## N on O's site in amorphous InGaZnO4, mean over sites
r2SCAN results
remark: a learned potential made the glass; not checked against measurements, and a related check on crystals missed
reaction energy of filling the O vacancy (negative if favourable) (from ½N2, charge 0 when empty and -1 when filled, Fermi level at the conduction band minimum): 0.33 eV
reaction energy of filling the O vacancy (negative if favourable) (from ½N2, charge +2 when empty and -1 when filled, Fermi level at the conduction band minimum): 0.64 eV